Calculations on OH on the clean (001) surface of tetragonal β-Mo₂N-type W₂N (undissociated, 0.68 molecules/nm²) with RPBE (remark: the clean slab may have lower forms; the surface is metastable, as it has a lower form; a bond of the surface opens) yield a shortest bond from adsorbate O to surface W of 2.19 angstrom.